Computed values

Ba2Hg2As (R-3m) by r2SCAN -> least plasma energy over polarisations 0.82 eV, share of sunlight that a flat surface absorbs 55 %, plasmonic quality −ε1/ε2 at 555 nm 0.00, reflectance at 555 nm 47 %, transmittance of daylight through a film 10 nm thick 32 %, contrast of the reflectance between polarisations at 555 nm 32 points
Li2SrV2O7 (I4/mmm, no. 139) by r2SCAN -> volume 10.1 Å³ per atom
Ca4Ga3Si5 (P-6m2, no. 187) by r2SCAN -> share of sunlight that a flat surface absorbs 50 %, plasmonic quality −ε1/ε2 at 555 nm 0.00, reflectance at 555 nm 30 %, transmittance of daylight through a film 10 nm thick 51 %, contrast of the reflectance between polarisations at 555 nm 8 points, ratio of the second-greatest to the greatest of the three principal plasma energies 1
Hf2SbTe (P-6m2, no. 187) by rev-vdW-DF2 -> volume 23.6 Å³ per atom